Mg2AsBr (R3m) was studied in SevenNet-0+D3(BJ) (machine-learned potential), where its min. optical phonon freq. at Γ (imag. as negative) equals -27.98 cm-1.
Within r2SCAN, Ta2W3Ge2Si8 (Fmm2) (biaxially strained by +3% in the (001) plane) is found to have an atomic volume of 14.9 Å3/atom.
C11b niobium disilicide (I4/mmm) was studied in vdW-DF, where its calculated energy band gap equals 0.00 eV. In the lab, NbSi2 (phase not stated) shows a band gap of 0 eV (metallic, no gap).
Within MEAM (force field), hcp Cu (P63/mmc) (+3% biaxial strain in the (11-20) plane, other dimensions held) is found to have a min. optical phonon freq. at Γ (imag. as negative) of 93.47 cm-1.
Within PBEsol, Al2PAs (R3m) is found to have a reciprocal of the direction-averaged inverse hole effective mass of 0.279 m_0, a G_VRH of 42.49 GPa, an aggregate Young's modulus Y (VRH) of 108.2 GPa, a second-order elastic constant C11 of 144.3 GPa and a second-order elastic constant C12 of 51.22 GPa.
Within PET-MAD-S 1.6 (machine-learned potential), Ga5N2P2As (R3m) (-1% uniaxial strain along [0001]) is found to have an atomic volume of 16.9 Å3/atom.
Within PET-OMat-S (machine-learned potential), Co2Ni3Cu2 (Cm) is found to have a bulk modulus K of 180 GPa.
Within HSE06@PBE, SnBi4Te7 (P-3m1) (under biaxial strain of +1.5% in the (0001) plane, other dimensions fixed) (remark: doubtful: the step to a band edge, which was taken from another method's bands, may not hold here) is found to have a calculated energy band gap of 0.55 eV.
Within PBEsol, ordered In0.5Ga0.5Se (P4/mmm) (biaxially strained by +4.5% in the (001) plane) is found to have a min. optical phonon freq. at Γ (imag. as negative) of -34.68 cm-1.
Within PBEsol, LiBaGaP2 (I-4m2) (+1% [001] uniaxial strain) is found to have a calculated energy band gap of 0.44 eV.
SnO2 (tin dioxide) (P42/nmc) was studied in LDA, where its effective mass of electrons equals 0.15 m_0. In the lab, SnO2 (P42/mnm) shows an electron mass of 0.3 m_e (density-of-states).
Li2SrSnS4 (I-42m) (pressure: 3 GPa) was studied in optB88-vdW, where its reciprocal of the direction-averaged inverse hole effective mass equals 0.776 m_0.
SnZrGe2O8 (Pmm2) was studied in PBE+D3(BJ), where its effective mass of electrons equals 0.23 m_0.
Within PET-MAD-S 1.6 (machine-learned potential), Ta2WGe6 (C222) is found to have a G_VRH of 111.8 GPa and an aggregate Young's modulus Y (VRH) of 268.9 GPa.
Within r2SCAN, TaNbRu6 (P4/mmm) (+1.5% uniaxial strain along [100]) is found to have a density of states N(E) averaged over approximately EF ± 0.2 eV of 1.110 states/eV per atom and a tension-positive uniaxial stress of 3.836 GPa.
Within PET-MAD-S 1.6 (machine-learned potential), AgCu5Sn2 (Pm) (biaxially strained by +2% in the (010) plane) is found to have an atomic volume of 15.2 Å3/atom.